Simulation summary

Q: What does RPBE ΔSCF on r2SCAN+rVV10 geometries give for a C atom (bonded to 3 H and C, and to Ti of the surface) of intact adsorbed AlEt3 on clean (001) face of TiSi2 in the C54 structure (adsorbate coverage of 0.64 per nm²) (remark: not checked against measurements; the thin slab distorts; the surface is metastable, as it has a lower form)?
A: The core-level C 1s binding-energy shift (relative to C bonded to 3 H and C in gaseous AlEt3, after adding the adsorbate-free surface's work function) is -1.75 eV.

Task: estimate the detailed balance with unit sticking on r2SCAN+rVV10//rev-vdW-DF2 result for NO(ads) on nitrogen-terminated ε-TaN(10-11) (remark: the same calculation in rev-vdW-DF2 missed its lab check on binding energies).
Answer: log10 of the desorption rate constant in s⁻¹ (200 °C) -31.8, log10 of the desorption rate constant in s⁻¹ (300 °C) -23.3 and log10 of the desorption rate constant in s⁻¹ (400 °C) -17.3

Q: What does TASK on r2SCAN+rVV10 geometries give for 2H-WSe2 (P63/mmc) substitutionally doped with arsenic to 3.2×10²⁰ cm⁻³ (1% of the selenium sites) (bulk layered material, ordered neutral dopants, lattice constants fixed at pristine r2SCAN+rVV10 values, SOC neglected) (remark: the same calculation in HSE06 missed its lab check; the sampled k-points may miss some valleys)?
A: The optical effective mass of the holes is 0.850 m_e and the unscreened plasma energy is 0.723 eV.

Q: What does ωB97M-V//r2SCAN+rVV10 give for H2S adsorbed on bare bixbyite-structured Y2O3(111) (molecular adsorption, coverage 0.52 nm⁻²) (remark: not checked against measurements; at best metastable, as a reacted form is lower in r2SCAN+rVV10)?
A: The adsorption energy (negative if bound) is -0.36 eV.

Q: What does harmonic transition-state theory on optB88-vdW//rev-vdW-DF2 give for the reaction AlCl3* + RhCl3* → AlCl4* + RhCl2* on the Al/Rh-terminated RhAl(110) surface (remark: the same calculation in rev-vdW-DF2 missed its lab check on barriers; close to its periodic image, so may depend on the cell's size; an earlier saddle may be higher; further bonds break past the saddle)?
A: The log10 of the forward rate constant in s⁻¹ (200 °C, per site at unit coverages) is 12.3, the log10 of the forward rate constant in s⁻¹ (300 °C, per site at unit coverages) is 12.2, the log10 of the forward rate constant in s⁻¹ (400 °C, per site at unit coverages) is 12.1 and the log10 of the backward rate constant in s⁻¹ (300 °C, per site at unit coverages) is 7.6.

Q: What does rev-vdW-DF2//r2SCAN+rVV10 give for the reaction O(surface) + Br2(g) → 2 Br(surface) + 1/2 O2(g) on (111)-oriented bixbyite In2O3 with 3.4 oxygen atoms per nm² of its clean surface exchanged for bromine at 2 Br per O (1.78 nm^2 surface supercell) (remark: not checked against measurements; a rebuilt layer, which a real surface needn't reach)?
A: The mean reaction energy (from zero up to this coverage) is -0.79 eV.

Q: What does rev-vdW-DF2 give for IrCl(CO)3* on Al/Ir-terminated IrAl(110) (remark: some starts fell apart, so it may be short-lived)?
A: The shortest bond from adsorbate Cl to surface Al is 2.66 Å, the longest Ir-C bond length within the adsorbate is 2.04 Å, the longest C-O bond length within the adsorbate is 1.26 Å and the Ir-Cl bond length within the adsorbate is 2.72 Å.

Task: estimate the a collision-limit estimate on r2SCAN-D4//PBE0-D3(BJ) result for the gas-phase reaction [GaMe2(NEt2)]2 → 2 GaMe2(NEt2) (remark: not checked against measurements).
Answer: log10 of an upper bound on the high-pressure rate constant in s⁻¹ (200 °C) 1.7, log10 of an upper bound on the high-pressure rate constant in s⁻¹ (300 °C) 4.9 and log10 of an upper bound on the high-pressure rate constant in s⁻¹ (400 °C) 7.1